Calculated properties

Crystal	Symmetry	System	Functional	Remark	Result	measured
CdHgMg2Se4	Pmm2	+1.5% shear strain between [010] and [100]	GGA-PBE	-	mean distance to the nearest neighbour 2.623 Å; shortest distance from Cd to its first shell of neighbours 2.679 Å; longest distance from Cd to its first shell of neighbours 2.679 Å	-
wurtzite-derived zinc silicon nitride	-	-	GGA-PBEsol	-	mean electron effective mass 0.33 electron masses	-
ZrO2	P42/nmc	-	WC	-	shear modulus (Hill average) 85.40 GPa; Young's modulus (Hill average) 224.8 GPa; elastic constant C11 390.5 GPa; elastic constant C12 225.3 GPa; elastic constant C33 338.8 GPa	Young's modulus 207 GPa (tetragonal, ceramic); ZrO2 (monoclinic, P21/c): shear modulus 96.5 GPa
berndtite (tin disulfide)	P-3m1	(0001) biaxial strain, ε∥ = +3%, ε⊥ = 0	LDA	-	computed band gap 0.86 eV	unstrained SnS2 (CdI2 type, P-3m1): band gap 2.21 eV (indirect, optical absorption)
GeSi5C5Sn	P3m1	-	TPSS	doubtful: it includes the strain energy of another functional's geometry	formation energy 0.14 eV per atom	-
YGaN2	P4/mmm	-	GGA-PBEsol	-	volume 12.4 Å³ per atom	-
MgCdGeSiO6	R3	-	r²SCAN	-	density 5.505 g/cm³; mean distance to the nearest neighbour 1.872 Å; lattice constant a 4.949 Å; lattice constant c 14.23 Å; mean distance from the Mg site to its 3 nearest neighbours 2.043 Å	-
NaCl-type cadmium telluride	-	-	GGA-PBE	-	density of states within about 0.2 eV of the Fermi level 0.441 states/eV per atom; mean Fermi velocity 5.389 10⁵ m/s	-
KCu2PBr	I4mm	at 2 GPa	GGA-PBE	doubtful	lattice constant c 14.57 Å	-
spinel CdGa2O4	Fd-3m	+1% biaxial strain in the (001) plane	GGA-PBEsol	-	density 6.480 g/cm³; mean distance to the nearest neighbour 2.026 Å; shortest distance from Ga to its first shell of neighbours 2.006 Å; longest distance from Ga to its first shell of neighbours 2.026 Å; strain normal to the (001) plane -1.321 %	unstrained CdGa2O4 (spinel, Fd-3m): density 6.62 g/cm³ (X-ray density)
GeBiSbTe4	-	sheet	LDA	without LO-TO splitting	highest zone-center phonon frequency 175 cm⁻¹	-
Pt3NiGeSi3	Pm	under an applied pressure of 16 GPa	PET-OMat-S (machine-learned potential)	-	volume 13.8 Å³ per atom	-